Computed values

Compound	Symmetry	System	Method	Remark	Result
IrNi4Zn5	P4/mmm	(110) surface, 4.1 Å film	BEEF-vdW	-	vacuum work function 4.67 eV
YScCu	P4/nmm, No. 129	neutral point defect Cu(Sc), 24-atom cell	PBEsol	-	density of states N(E) averaged over approximately E_F ± 0.4 eV 1.102 states/eV per atom
Cs2InCrI6	Fm-3m, No. 225	-	HISS	not the ground state	maximum spin magnetic moment on a single atom 3.365 μ_B
ordered TiSi0.5Ge1.5	C222, No. 21	point defect Al(Si), 1 in 6	LDA	-	density of states N(E) averaged over approximately E_F ± 0.4 eV 0.420 states/eV per atom
Y6Zn5Al	Cmmm, No. 65	-	r2SCAN	-	heat of formation -0.42 eV atom⁻¹
Hf2ZrTaSi2	Fmm2	(110) surface, 8.9 Å film	PBEsol	-	vacuum work function 3.72 eV
ordered Ag2Te1.5Se0.5S	Cm, No. 8	-	r2SCAN	-	mean nearest-neighbour distance of Te 2.477 angstrom; mean nearest-neighbour distance of Se 2.567 angstrom
magnesia	-	point defect Au(Mg), 1 in 16	r2SCAN	-	substitution energy 8.42 eV